Computed values

compound & case & method & remark & ¹⁷O quadrupole coupling C_Q (eQV_zz/h) [MHz] & quadrupole asymmetry parameter η \\
\hline
a-InGaZnO4 cooled at a rate of 3 × 10¹² K/s & O atom (bonded to 1 In, 1 Ga and 1 Zn; 3.40 Å from the defect) at interstitial H (charge -1; as H on metal; nearest metals Zn at 1.7 Å, Ga at 1.8 Å, Ga at 3.0 Å, Zn at 3.3 Å and Ga at 3.3 Å) & r²SCAN & such values missed their lab check; a learned potential made the glass; usually not the lowest form at this charge; includes a lasting rearrangement of the glass & 5.49 & 0.55 \\